MgRh6SiAs3 (space group P-6m2)
functional: r²SCAN+SOC
ΔHf: -0.68 eV/atom

Cd3ZnSe2Te2 (space group R3m)
functional: DD-r²SCANH
calculated maximum bandgap in the neighbourhood of the Fermi energy: 1.392 eV
calculated electronic gap between occupied and empty levels: 1.392 eV

Ti4SiC2As (11-20) surface (space group P-6m2), t_film = 6.2 Å
functional: SevenNet-l3i5 (machine-learned potential)
surface energy: 2.02 J m-2

Sc5SiSe3S (space group Cm)
functional: HSE12s
calculated electronic band gap: 0.00 eV

hexagonal Mn3Ge (space group P63/mmc), Be substituting for Ge, 1 in 6
functional: DFT-HSE06
electronic DOS in a window of about ±0.4 eV centered on the Fermi energy: 0.510 states/eV per atom
spin polarization near the Fermi level: -50.93 %
total magnetic moment per cell: 69.64 Bohr magnetons
largest local spin magnetic moment μ_spin: 3.977 Bohr magnetons

Cu2ZnSiSSe3 (010) surface (space group Cm), t_film = 15.4 Å
functional: DFT (LDA)
remark: doubtful: it includes the strain energy of another functional's geometry
surface energy: 0.70 J m-2

Cd3Se2Te (space group Imm2)
functional: r²SCAN+SOC
remark: doubtful: it includes the strain energy of another functional's geometry
ΔHf: -0.68 eV/atom

AuSn2Sb (11-20) surface (space group R-3m), t_film = 6.3 Å
functional: DFT-HSE06
vacuum work function: 4.27 eV